First-principles data

transition-state theory on rev-vdW-DF2//r2SCAN+rVV10 predicts that the reaction O-H* + TiCl4 → O-TiCl3* + HCl on methyl-terminated amorphous SiO2 with residual OH (2.8 Si-CH3 and 1.4 OH per nm²), a model of SiOCH (1.45 nm² cell, gas at 10 Pa) (remark: this method missed its lab check on sticking probabilities; one patch of a glass that a learned potential made; the slab may have a lower form) has a log10(net TOF / s⁻¹) at 150 °C, without competing reactions of -0.3, a log10(net TOF / s⁻¹) at 250 °C, without competing reactions of -0.3, a log10(net TOF / s⁻¹) at 350 °C, without competing reactions of -0.2 and a log10(net TOF / s⁻¹) at 450 °C, without competing reactions of -0.2.
transition-state theory on rev-vdW-DF2//r2SCAN+rVV10 gives the reaction N-H* + RuCp2 → N-Ru(C5H5)* + CpH (RuCp2 = bis(cyclopentadienyl)ruthenium) at a full inhibitor layer of acetylacetone (enol) (bound by Hacac + NH2* → C5H7O2* + NH3; 3.4 per nm²) on amorphous Si3N4 with surface densities of 4.3 NH2 and 4.3 NH per nm² (1.16 nm² cell, gas at 10 Pa) (remark: not checked against measurements; from a constrained structure, not a true saddle; its edge-sharing tetrahedra may be unusually reactive; one patch of a glass that a learned potential made; the final products' energy is unknown; the slab has a lower form; with estimated vibrations) a log10(net TOF / s⁻¹) at 150 °C, without competing reactions of -68.6, a log10(net TOF / s⁻¹) at 250 °C, without competing reactions of -55.6 and a log10(net TOF / s⁻¹) at 350 °C, without competing reactions of -46.7.
transition-state theory on rev-vdW-DF2//r2SCAN+rVV10 predicts that the reaction Mo(CO)6 → Mo(CO)5* + CO at a full inhibitor layer of butylamine (bound by BuNH2 + OH* → C4H10N* + H2O; 3.6 per nm²) on OH-terminated amorphous Al2O3 (7.2 OH nm⁻²) (1.11 nm² cell, gas at 10 Pa) (remark: not checked against measurements; an unconfirmed saddle; one patch of a glass that a learned potential made; the separated products may be too high; the slab has a lower form; with estimated vibrations) has a log10(net TOF / s⁻¹) at 150 °C, without competing reactions of -14.2, a log10(net TOF / s⁻¹) at 250 °C, without competing reactions of -11.8 and a log10(net TOF / s⁻¹) at 350 °C, without competing reactions of -10.1.
transition-state theory on optB88-vdW//r2SCAN+rVV10 gives the reaction OH* + nPrCOOH → C4H7O2* + H2O (nPrCOOH = butanoic acid) on amorphous HfO2 with 6.7 OH per nm² (1.19 nm² cell, gas at 10 Pa) (remark: r2SCAN+rVV10 missed its lab check on sticking probabilities; an upper limit; no saddle was found; one patch of a glass that a learned potential made; other bonds change too; with estimated vibrations) a log10(net TOF / s⁻¹) at 150 °C, without competing reactions of 4.4, a log10(net TOF / s⁻¹) at 250 °C, without competing reactions of 4.4, a log10(net TOF / s⁻¹) at 350 °C, without competing reactions of 4.3 and a log10(net TOF / s⁻¹) at 450 °C, without competing reactions of 4.3.
transition-state theory on r2SCAN+rVV10 gives the reaction [I]* + HfCl4 → Cl* + [I]HfCl3* at a full inhibitor layer of iodoethane (bound by EtI → C2H4* + I* + ½ H2; 2.7 per nm²), less one molecule per cell, on clean (110) facet of W (1.48 nm² cell, gas at 10 Pa) (remark: not checked against measurements; the product can fall back, so it assumes a further step that takes 1 s; the reference layer relaxed to a lower form; with estimated vibrations) a log10(net TOF / s⁻¹) at 150 °C, without competing reactions of 3.5, a log10(net TOF / s⁻¹) at 250 °C, without competing reactions of 2.9 and a log10(net TOF / s⁻¹) at 350 °C, without competing reactions of 2.4.
transition-state theory on r2SCAN+rVV10 gives the reaction [C5H6O2]H* + Ru(EtCp)(NC4H4) → [C5H6O2]Ru(NC4H4)* + EtCpH (Ru(EtCp)(NC4H4) = (ethylcyclopentadienyl)(pyrrolyl)ruthenium) at a full inhibitor layer of acetylacetone (enol) (bound by Hacac → C5H7O2* + ½ H2; 2.5 per nm²) on clean (0001) facet of Ru (1.57 nm² cell, gas at 10 Pa) (remark: not checked against measurements; from a constrained structure, not a true saddle; the final products' energy is unknown; with estimated vibrations) a log10(net TOF / s⁻¹) at 150 °C, without competing reactions of -37.1, a log10(net TOF / s⁻¹) at 250 °C, without competing reactions of -30.3 and a log10(net TOF / s⁻¹) at 350 °C, without competing reactions of -25.6.